DFT results

- C₁₆H₂₂N₂O₄S (P1), at 4 GPa: rVV10 directional harmonic mean hole mass ⟨1/mh*⟩⁻¹ 0.799 m_0